Simulation summary

With PBE, we obtain for trigonal Fe2Si (P-3m1) a density of states N(E) averaged over approximately E_F ± 0.2 eV of 0.568 states/eV per atom, a spin polarisation of the electronic states near the Fermi level of 55.70 % and a largest single-site spin moment (m_max) of 2.565 μ_B.